First-principles data

## pristine (010) facet of Pnma NiSi (smallest lattice constant b), surface Ni atom (bonded to 4 Si, and to Cl of the adsorbate; 0.1 Å above the adsorbate-free surface's top heavy atom; one of 2 alike) beside reacted MoCl5 (split into Cl4Mo (on Ni and Si) and Cl (on Si)), at a coverage of 0.89/nm²
PBEsol ΔSCF on r2SCAN+rVV10 geometries results
remark: its lab check passed, but had no case like this; the thin slab distorts; the surface is metastable, as it has a lower form; other products may be lower
core-level Ni 2p3/2 binding-energy shift (relative to the substrate's own line): -0.91 eV